baddeleyite (zirconia), In substituting for Zr, charge 0, spin 1/2, about C1 symmetry, nucleus: Zr with 7 O at 2.09 to 2.20 Å, 2.09 Å from the atom with the most spin by PBEsol on HSE06 geometries (remark: a lower, rearranged state exists; the isotropic part is numerically unsure by about 3 MHz; the isotropic part lacks core polarization) => ⁹¹Zr Fermi contact term A<sub>iso</sub> 9.71 MHz